NiIn2O5 (nickel indium oxide) (space group C2/m) by r2SCAN+U → ΔHf -1.43 eV atom⁻¹
Hf3Ta3Sn5 (space group P63/mmc) by the learned potential PET-MAD, at its own relaxed structure and not DFT's → equilibrium volume predicted by a machine-learned interatomic potential 20.74 Å³/atom, formation energy from a machine learning potential at its own optimized geometries -0.283 eV atom⁻¹, MLIP energy above competing phases (MLIP-relaxed structures) -30 meV per atom
FeInIrS5 (iron indium iridium sulfide) (space group C2/m) by r2SCAN+rVV10 → ΔHf -0.58 eV atom⁻¹
WOsC (tungsten osmium carbide) (space group P63mc) by DFT-r2SCAN → crystal density 18.18 g cm⁻³, cohesive energy per atom 7.80 eV atom⁻¹, density of states at the Fermi level 0.242 per eV per atom
AuMoN (gold molybdenum nitride) (space group P-3m1) by DFT-r2SCAN → crystal density 12.55 g cm⁻³, energy above the lowest-energy combination of other phases 383 meV per atom, cohesive energy per atom 4.59 eV atom⁻¹, density of states at the Fermi level 0.67 per eV per atom
CoSn2Si2 (cobalt tin silicide) (space group P1), non-spin-polarized by DFT-r2SCAN → atomic volume 22.7 Å³/atom
paramelaconite (Cu4O3) by a test of r2SCAN's magnetic order (no splitting calculated) → HSE06-calculated average altermagnetic (AM) splitting of opposite-spin bands 0.000 eV
ZnGaN2 (space group P3m1), no spin by DFT-r2SCAN → ΔHf -0.29 eV atom⁻¹